When α-PbO2-type TiO2 with 2 Al for Ti and 2 Cl for O in 8 formula units (lowest arrangement found, stress-free, space group P1) is calculated with r2SCAN+rVV10 (remark: not checked against measurements; the α-PbO2-type cell is partly reconstructed; the α-PbO2-type cell's phonons weren't tested), the shortest lattice constant is 4.847 Å, the middle lattice constant is 4.864 Å, the longest lattice constant is 6.356 Å, the volume per formula unit is 36.69 Å³ and the largest displacement from an ideal site is 1.48 Å. We ran r2SCAN+rVV10 on α-PbO2-type TiO2 with 1 In for Ti and 1 Ta for Ti in 16 formula units (lowest arrangement found, stress-free, space group P1) (remark: not checked against measurements; the α-PbO2-type cell's phonons weren't tested) and found that its shortest lattice constant is 4.568 Å, its middle lattice constant is 4.925 Å, its longest lattice constant is 5.537 Å, its volume per formula unit is 31.14 Å³ and its largest displacement from an ideal site is 0.21 Å. When Zn/F co-substituted TiO$_2$ (α-PbO$_2$ type, 16 f.u., 1 Zn replacing Ti and 2 F replacing O) (relaxed to zero stress, lowest-energy configuration sampled, SG C2) is calculated with r2SCAN+rVV10 (remark: not checked against measurements; the α-PbO2-type cell's phonons weren't tested), the shortest lattice constant is 4.543 Å, the middle lattice constant is 4.907 Å, the longest lattice constant is 5.515 Å, the volume per formula unit is 30.74 Å³ and the largest displacement from an ideal site is 0.21 Å.